First-principles data

r2SCAN+rVV10 predicts that FeRh(110) deposited on IrP3(110) has a shortest interatomic distance across the interface of 2.27 Å and an interface dipole potential of 0.58 eV.